Computed values

Calculations on CuSb [P2_1/m] (at p = 8 GPa) with r2SCAN yield an a-axis length of 3.754 Å, a lattice parameter b of 3.837 Å, a lattice constant c of 5.167 Å, a ρ of 8.864 g/cc, a ⟨d_NN⟩ of 2.578 Å and a minimum first-shell distance around Sb of 2.664 Å.

With r2SCAN+rVV10, we obtain for As2S3 [Pnma] (in the unit cell of As2Se3) a harmonic mean of the directional hole effective masses of 1.628 m₀.

With PBEsol, we obtain for Sn2CaS3 [P-3m1] a volume of 24 Å³/atom.

Calculations on ZrRh6Al [P4/mmm] with PBEsol (remark: without LO-TO splitting) yield a highest phonon wavenumber at q = 0 (without LO–TO splitting) of 287 cm-1.